3C-SiC, (110) surface, 9.2 Å film, hydrogen-capped by LDA → electron affinity 3.31 eV
CuAl$_{3}$ (P4/mmm), In$_\text{Al}$ center (next to 12 Al), 1 in 24 by PET-OMAD-S (machine-learned potential) → substitution energy 0.69 eV
Y$_{2}$Sc$_{3}$N$_{5}$ (I4/mmm), (110) surface, 9.3 Å film by PET-OMat-S (machine-learned potential) → surface energy 0.94 J/m²
ordered Hf$_{0.75}$Zr$_{0.25}$O$_{2}$ (P-4m2) by PBEsol → lattice constant a 3.561 Å, lattice constant c 10.29 Å
SnGe (P3m1) by RPBE → density of states within about 0.4 eV of the Fermi level 0.125 states/eV per atom
VMoO2 (P-3m1), (10-10) surface, 9.5 Å film by PBEsol (remark: doubtful: the cells may differ in a second way, such as a distortion that only some of them made, so their differences needn't come from the stated change) → density of states within about 0.2 eV of the Fermi level 0.451 states/eV per atom
hexagonal HgO, N$_\text{O}$ center, under -0.75% of biaxial strain in the (0001) plane, 1 in 12 by PBE+D3(BJ) → net spin moment of the cell 1 μB, largest spin moment on one atom 0.518 μB
LiGaSe2 (Pna21) by LDA → calculated widest gap near the Fermi level 1.999 eV, calculated gap between filled and empty levels 1.999 eV [lab value: band gap 3.57 eV]
WSeTe (P-6m2), Te$_\text{W}^{0}$ center (next to 6 Se), 36-atom cell, from the pure elements by rev-vdW-DF2 → defect formation energy 3.89 eV
Sn3SSe2 (P-3m1) by LAK (remark: doubtful: it includes the strain energy of another functional's geometry) → energy of formation -0.28 eV per atom
CaCuP (P6$_{3}$/mmc), V$_\text{Ca}^{0}$ center, 24-atom cell by r²SCAN+rVV10 → density of states within about 0.4 eV of the Fermi level 0.201 states/eV per atom
ordered In$_{0.5}$Ga$_{0.5}$Se (R3m), Co$_\text{In}$ center, 1 in 7 by PBE+D3(BJ) (remark: doubtful) → net spin moment of the cell 2.073 μB